Simulation summary

α-cristobalite SiO2(101) with 4.9 single silanols per nm², reaction O-VO(OiPr)2* + H2O → O-VO(OH)(OiPr)* + iPrOH (co-reactant's ligand exchange; following O-H* + VO(OiPr)3 → O-VO(OiPr)2* + iPrOH; the grafted V is bonded to one O of the surface), 1.63 nm² cell by r2SCAN+rVV10 (remark: the reference surface relaxed to a lower form) -> lower bound on the transition state's imaginary frequency 295 cm-1
(111) surface of germanium with every outermost atom terminated by a single hydrogen atom, etch step (*Ge)GeCl3 + HF(g) + H2O(g) → *GeH + GeCl3F(g) + H2O(g) (HF breaking the last Ge-Ge back bond, with H2O as the proton's relay), lateral cell size: 1.25 nm² by r2SCAN+rVV10 -> lower bound on the transition state's imaginary frequency 976 cm-1
unpassivated a-InGaZnO4 surface, reaction ZrCl4 → ZrCl3* + Cl* (dissociative adsorption), computational cell spanning 1.16 nm^2 by r2SCAN+rVV10 (remark: one patch of a glass that a learned potential made; so low a frequency is only rough) -> lower bound on the transition state's imaginary frequency 77 cm-1
Si(110), with one H on each top Si atom, etch step (*Si)(*SiH)2Si• + BCl3(g) → (*Si)(*SiH)2SiCl + BCl2(g) (the dangling bond taking Cl from BCl3), 1.25 nm² cell by r2SCAN+rVV10 (remark: so low a frequency is only rough) -> lower bound on the transition state's imaginary frequency 173 cm-1
α-Al2O3(0001) bearing 15.3 bridging OH per nm² (hydroxylated), reaction O-Zr(NEtMe)3* + H2O → O-Zr(NEtMe)2(OH)* + HNEtMe (co-reactant's ligand exchange; following O-H* + Zr(NEtMe)4 → O-Zr(NEtMe)3* + HNEtMe; the grafted Zr is bonded to one O and two OH of the surface), computational cell spanning 1.37 nm^2 by r2SCAN+rVV10 (remark: the saddle covers only part of the step; so low a frequency is only rough) -> lower bound on the transition state's imaginary frequency 68 cm-1